Computed values

We ran hybrid DFT (HSE06) on ScPdCu₃Ni (R3m, #160) (remark: doubtful: it includes the strain energy of another functional's geometry) and found that its energy of formation is -0.37 eV/atom.

When KRb₃Na₂Ir₂Br₁₂ (Cm, #8) is calculated with DFT (LDA) (remark: doubtful: it includes the strain energy of another functional's geometry), the energy of formation is -1.51 eV/atom.